Computed values

a Ga vacancy with added 2 H near the interface of amorphous SiO2 on amorphous InGaZnO4 (model 2), 2.4 Å into the amorphous InGaZnO4 from interface 1 by r2SCAN meta-GGA (remark: one site in one model; includes a wider rearrangement of the stack; not checked against measurements) → interstitial-H binding energy (positive if bound) relative to 2 separate H_i 5.0 Å into amorphous InGaZnO4, Fermi energy at the a-InGaZnO4 VBM 0.10 eV, E_b (positive = bound) vs. 2 isolated interstitial H atoms 5.0 Å into a-InGaZnO4, E_F at midgap of a-InGaZnO4 1.50 eV